| Formula | Symmetry | Theory | Maximum on-site magnetic moment [μB] | Magnetic polarization J [T] | Magnetic energy difference ΔE = E_other − EFM (lowest-energy other order) [meV per magnetic atom] |
|---|---|---|---|---|---|
| K2MnWO6 | Fm-3m, no. 225 | r²SCAN | 2.39 | 0.00 | -46 |